r2SCAN+D3(BJ)-ATM gives Mo2Re2S7Se (space group Pm, No. 6) a DOS within ~0.4 eV of EF of 0.409 states/eV per atom.

r2SCAN meta-GGA predicts that In3Te4 (space group R-3m) has a DOS within ~0.4 eV of EF of 0.204 states/eV per atom.

MS1 predicts that ordered Ta0.5Nb0.5Rh3 (space group P4/mmm, No. 123) has a DOS within ~0.4 eV of EF of 0.480 states/eV per atom and an energy of mixing ΔE_mix (reference states: TaRh3 and NbRh3, both in space group Pm-3m) of 0.277 meV per atom.

r2SCAN+D4 gives neutral interstitial lithium in Ga6N3P2As (space group Pm, No. 6) (24-atom cell) a DOS within ~0.4 eV of EF of 0.120 states/eV per atom.

PBEsol+SOC gives Zr2Ir3Ni3 (space group Pmmm, No. 47) a DOS within ~0.4 eV of EF of 0.804 states/eV per atom.

DFT (PBEsol) gives a neutral uranium antisite on the iron site (site 1 of 2) in UFe8Al4 (space group C2/m, No. 12) (26-atom cell) (remark: doubtful) a DOS within ~0.4 eV of EF of 1.163 states/eV per atom, a spin polarisation near the Fermi level of -27.28 %, a net μ_spin per cell of 14.42 μB and a largest atomic spin magnetic moment of 1.940 μB.

r2SCAN meta-GGA predicts that a neutral missing lanthanum atom (site 1 of 3) in La7Ir3 (space group P63mc, No. 186) (40-atom cell) has a DOS within ~0.4 eV of EF of 1.018 states/eV per atom.

DFT-LDA gives NiAg6Zn (space group P4/mmm, No. 123) a DOS within ~0.4 eV of EF of 0.426 states/eV per atom.

r2SCAN+SOC gives the neutral zirconium self-interstitial in ordered Hf1.5Zr0.5N (space group P-3m1, No. 164) (36-atom cell) a DOS within ~0.4 eV of EF of 0.497 states/eV per atom.

DFT-LDA predicts that a neutral tin antisite on the rhodium site (site 2 of 3) in Sr2Rh4Sn3Bi (space group P-4m2, No. 115) (30-atom cell) has a DOS within ~0.4 eV of EF of 0.590 states/eV per atom.

DFT (PBEsol) predicts that Ta3NbCr4B8 (space group Cm, No. 8) has a DOS within ~0.4 eV of EF of 0.539 states/eV per atom and an energy of mixing ΔE_mix (reference states: NbCrB2 and TaCrB2, both in space group Amm2) of -0.430 meV per atom.

BEEF-vdW predicts that substitutional chlorine on the carbon site in Hf4GaGeC2 (space group P-6m2, No. 187) (1 in 8) has a DOS within ~0.4 eV of EF of 0.357 states/eV per atom.